{"compound": "ordered In2.5Al0.5N2P", "space_group": "Cm, no. 8", "method": "PET-OMat-S (machine-learned potential)", "G_Hill [GPa]": 43.43, "Young's modulus (Voigt–Reuss–Hill average) [GPa]": 112.8, "Hill-averaged Poisson ratio": 0.299, "Vickers hardness H_V from an empirical formula [GPa]": 6.558, "polycrystalline longitudinal sound velocity [km/s]": 5.230, "polycrystalline transverse sound velocity [km/s]": 2.800}